First-principles data

Task: estimate the r2SCAN on HSE06 geometries result for Mg on Al's site next to Zn on Al's site in α-Al2O3 in R-3c (charge +1, spin 3/2, about C1 symmetry, nucleus: O with 3 Al at 1.88 to 2.05 Å, 6.18 Å from the atom with the most spin).
Answer: ¹⁷O quadrupolar coupling constant CQ -9.06 MHz and spin-up minus spin-down electron count in the atom's Voronoi cell 0.546 electrons

Q: What does r2SCAN on HSE06 geometries give for the Mg–Sn complex (Mg_{Hf}–Sn_{Hf}) in m-hafnium dioxide (charge -1, spin 1/2, about C1 symmetry, nucleus: O with 3 Hf at 2.03 to 2.16 Å, 2.81 Å from the atom with the most spin) (remark: this charge is never the stable one)?
A: The ¹⁷O quadrupolar coupling constant CQ is -1.15 MHz and the spin-up minus spin-down electron count in the atom's Voronoi cell is 0.050 electrons.